Computed values

Al3Ga2As3Sb2 (#160) / MACE-MPA-0 (machine-learned potential) / bulk modulus: 59 GPa
Mo3CrN4 (#164) / DFT-PBEsol / bulk modulus: 379 GPa
MgCdAl3InS8 (R3m) / PET-OMAD-S (machine-learned potential) / bulk modulus: 79 GPa
rocksalt AlAs (#225) / RPBE / bulk modulus: 77 GPa; vs measured: AlAs (zincblende, F-43m): bulk modulus = 74 GPa
Ru (#225) / DFT-r2SCAN / bulk modulus: 333 GPa; vs measured: Ru (P63/mmc): bulk modulus = 320.8 GPa (298 K, isothermal)
LaYO2H2 (#129) / MACE-MPA-0 (machine-learned potential) / bulk modulus: 108 GPa
HfPtSi2 (Pmn21) / MACE-MPA-0 (machine-learned potential) / bulk modulus: 156 GPa
K4Ag2AsP (#38) / PET-OMAD-S (machine-learned potential) / bulk modulus: 22 GPa
WMoN2 (#25) / PET-OMat-S (machine-learned potential) / bulk modulus: 353 GPa
Bi2S2ICl (Pmn21) / SevenNet-0+D3(BJ) (machine-learned potential) / bulk modulus: 22 GPa
Cd4HgTe5 (#44) / PET-OMat-S (machine-learned potential) / bulk modulus: 34 GPa
TiCrSe2 (#164) / PET-OMat-S (machine-learned potential) / bulk modulus: 72 GPa
WMoS2Se2 (#6) / PBE+D3(BJ) / bulk modulus: 61 GPa
chalcopyrite LiGaSe2 / MACE-MPA-0 (machine-learned potential) / bulk modulus: 31 GPa
Na2TaNbO6 (#146) / MACE-MPA-0 (machine-learned potential) / bulk modulus: 111 GPa
MoW2O9 (#65) / DFT-r2SCAN / bulk modulus: 188 GPa
Ta3As2P (#44) / MACE-MPA-0 (machine-learned potential) / bulk modulus: 202 GPa
SnPbZr6O8F12 (#216) / SevenNet-0 (machine-learned potential) / bulk modulus: 145 GPa
Ga2Al2PAs3 (#38) / GFN1-xTB (tight binding) / bulk modulus: 63 GPa
Sn2GeSi5 (#38) / PET-OMat-S (machine-learned potential) / bulk modulus: 66 GPa
Ru2GeSi (#4) / PET-MAD-S 1.6+D3(BJ) (machine-learned potential) / bulk modulus: 157 GPa
CsKSe3 (#8) / PET-OMat-S+D3(BJ) (machine-learned potential) / bulk modulus: 15 GPa
Mg6As3P (R-3m) / DFT-PBEsol / bulk modulus: 54 GPa
Cu4Al3 (C2/m) / EAM (force field) / bulk modulus: 148 GPa